First-principles data

We ran DFT-r2SCAN on Th$_{2}$As$_{2}$N in Cmcm and found that its net magnetization is 0.00 μB/atom.

When a neutral Se vacancy ($\mathrm{V_{Se}}$) in YCuSe$_{2}$ in P2/m (Se-rich) is calculated with DFT-r2SCAN, the defect formation enthalpy ΔH$_{f}$ is 3.68 eV.